DFT results

## Nb3WNi2Al6 in R3m
PBEsol results
heat of formation: -0.45 eV/atom

## InGeTe3 in R-3
HSE06+D3(BJ) results
heat of formation: -0.24 eV/atom

## MoCu4Al in Cmmm
optB88-vdW results
heat of formation: 0.03 eV/atom

## ordered Ga0.875Al0.125N in R3m
PET-OMAD-S (machine-learned potential) results
heat of formation: -0.71 eV/atom